With r²SCAN on r²SCAN+rVV10 geometries, we obtain for intact adsorbed TaF5 on clean Ir(111) (adsorbed at an areal density of 0.98/nm²) a Φ (with adsorbate) of 6.24 eV.